An O atom (bonded to 2 In, 1 Ga and 1 Zn; 2.96 Å from the defect) at interstitial H (charge -1; as H on metal; nearest metals Ga at 1.6 Å, In at 2.5 Å, In at 2.8 Å, In at 3.1 Å and Ga at 3.2 Å) in non-crystalline InGaZnO4 was studied in r2SCAN (remark: such values missed their lab check; a learned potential made the glass; usually not the lowest form at this charge), where its C_Q (e²qQ/h) of ¹⁷O equals -3.19 MHz and its quadrupolar asymmetry equals 0.25.